Computed values

formula, space group, system, functional, remark, result
monoclinic hafnium oxide, P21/c, "Sn substitutional on Hf paired with interstitial H, total magnetization (μB): 1 for q = 0, 0 for q = -1, metastable minimum for q = 0", HSE06 + one-dimensional multiphonon theory, "one charge is never the lowest (negative U); it has rearranged away from the named sites; one vibration describes it poorly; the host also self-traps holes; other routes probably dominate; depends on where the coupling is taken; such values missed their lab check badly, and real capture can be far faster", "direct nonradiative multiphonon hole capture cross section at T = 300 K, initial charge state -1 4.9e-16 cm²; direct nonradiative multiphonon hole capture cross section at T = 150 K, initial charge state -1 3.7e-16 cm²; direct nonradiative multiphonon hole capture cross section at T = 450 K, initial charge state -1 9e-16 cm²; hole trapping coefficient at 300 K via direct multiphonon emission, trap charge state -1 prior to capture 3.2e-09 cm³/s; thermal activation energy of σ_p near 300 K, hole capture by the defect in charge state -1 0.03 eV"
short-circuited W(110)/ZrO2(001)/W(110) capacitor with a polar Pca2_1 film, -, "8 cation planes thick, bcc W strained to fit the film, abrupt single-domain model, polarization counted from cubic fluorite, with 1/2 H added for each outermost cation at its top interface, polarized away from the top interface, at the interface that the polarization points away from", r²SCAN+rVV10, not checked against measurements, interplanar distance from the film's interfacial cation layer to the nearest electrode plane 2.82 Å; buckling Δz of the first electrode plane 0.24 Å; area-normalized Bader charge of the adjacent half-electrode 4.57 e/nm²; average Bader charge of the film's outermost H atoms -0.47 e; average Bader charge of the film's outermost O atoms -1.25 e; largest outward offset of the film's H from its terminal cation layer 1.69 Å